Simulation summary

Task: estimate the PET-MAD-S 1.6 (machine-learned potential) result for CuAgPtHf (space group I4̄m2, no. 119) (remark: without LO-TO splitting).
Answer: highest optical phonon frequency at Γ 181 1/cm

Task: estimate the MACE-MPA-0 (machine-learned potential) result for Sc₃LaS₄ (space group Pm3̄m, no. 221) (under biaxial strain of +1.5% in the (001) plane, other dimensions fixed) (remark: without LO-TO splitting).
Answer: highest optical phonon frequency at Γ 341 1/cm

Q: What does M08-SO give for Ga₂B₄As₃Sb₃ (space group P3m1, no. 156) (under biaxial strain of -1% in the (0001) plane)?
A: The calculated band gap Eg is 2.84 eV.

Task: estimate the GGA-PBEsol result for In₂Ag₂Se₃S (space group C2, no. 5).
Answer: Hill shear modulus 14.73 GPa, Young's modulus E in the Hill approximation 40.44 GPa, highest Γ-point phonon frequency of the simulation cell 294.6 1/cm, mixing enthalpy with respect to I4̄2d AgInSe₂ and I4̄2d AgInS₂ 1.256 meV atom⁻¹, Poisson's ratio (Voigt–Reuss–Hill average) 0.373 and polycrystalline longitudinal elastic wave velocity vl 3.592 km s⁻¹

Task: estimate the HSE06 result for CaCsSb (space group P4/nmm, no. 129).
Answer: enthalpy of formation -0.93 eV/atom

Task: estimate the GGA-PBEsol result for Sc3AlN4 (space group R-3m) (-1% biaxial strain in the (0001) plane).
Answer: mean atomic volume 10.3 Å³ per atom

Task: estimate the r²SCAN+D3(BJ) result for nitrogen (N) (space group Immm, no. 71) (P = 1.5 GPa).
Answer: mean atomic volume 16.3 Å³ per atom

Task: estimate the HSE06 result for Mg2PbO4 (space group Fd-3m) (remark: without LO-TO splitting).
Answer: highest optical phonon frequency at Γ 676 1/cm

Task: estimate the PBEsol+D3(BJ) result for Ga₃In₃S₃Te₂Se (space group P31m, no. 157).
Answer: enthalpy of formation -0.39 eV/atom

Task: estimate the HISS result for ZrCuIn (space group P63/mmc).
Answer: density of states N(E) averaged over approximately EF ± 0.2 eV 0.227 states/eV per atom

Task: estimate the PET-OMat-S (machine-learned potential) result for ZnLi₄N₂ (space group R3̄m, no. 166) (remark: without LO-TO splitting).
Answer: highest optical phonon frequency at Γ 696 1/cm

Task: estimate the GGA-PBEsol result for dimanganese antimonide (Mn₂Sb) (space group P4/nmm, no. 129) (remark: not the ground state).
Answer: magnetization M 1.61 μ_B/atom
Measurements on it find a saturation moment per atom of 0.627 μB (0 K, absolute saturation).

Task: estimate the r²SCAN+D3(BJ)-ATM result for Mo₂WTaN₄ (space group Pmm2, no. 25).
Answer: enthalpy of formation -0.63 eV/atom

Q: What does GGA-PBEsol give for GaInCu₂Ti₂ (space group P6̄m2, no. 187)?
A: The elastic stiffness constant C33 is 181.7 GPa, the elastic stiffness constant C44 is 65.65 GPa, the unscreened plasma energy averaged over polarisation directions is 4.052 eV, the ab-plane unscreened plasma frequency is 2.580 eV, the c-axis Drude plasma frequency is 5.995 eV and the ρ × λ (directional average) is 9.943 10⁻¹⁶ Ω m².

Q: What does PET-OMat-S (machine-learned potential) give for La4Zn4AsP3 (space group Imm2)?
A: The mean atomic volume is 21.6 Å³ per atom.

Task: estimate the DD-RSH-CAM+SOC result for La2Br4ICl (space group Amm2) (at 1 GPa).
Answer: calculated lowest direct band-gap energy E_dir 3.975 eV

Q: What does HSEsol give for FeYSr₂O₆ (space group Fm3̄m, no. 225) (remark: not the ground state)?
A: The mean atomic volume is 12.5 Å³ per atom.

Q: What does GGA-PBEsol give for PbCu2SiSe2Te2 (space group C2)?
A: The hole effective mass (harmonic mean over directions) is 0.755 m_e.

Q: What does PET-MAD-S 1.6 (machine-learned potential) give for Cu₆CdSi (space group P6̄m2, no. 187)?
A: The bulk modulus K is 129 GPa.

Q: What does r²SCAN give for B₄P₂AsSb (space group P4̄m2, no. 115)?
A: The enthalpy of formation is -0.10 eV/atom.

Q: What does r²SCAN give for TiLa₂SrO₆ (space group C2/m, no. 12)?
A: The enthalpy of formation is -3.46 eV/atom.

Q: What does HSE06+BSE give for magnesium germanium nitride (MgGeN₂) (space group I4̄2d, no. 122) (P = 6 GPa)?
A: The index of refraction at 589 nm (excitons included) is 2.282.

Task: estimate the HSE06+BSE result for TaK₇O₆ (space group R3, no. 146).
Answer: Eb (lowest direct exciton) 0.749 eV and index of refraction at 589 nm (excitons included) 1.921

Q: What does HSE06 give for MgTiGa2 (space group P4/mmm) (+1.6% uniaxial strain along [001], other dimensions held)?
A: The lowest Γ-point phonon frequency excluding acoustic modes (imaginary reported as negative) is 149.6 1/cm.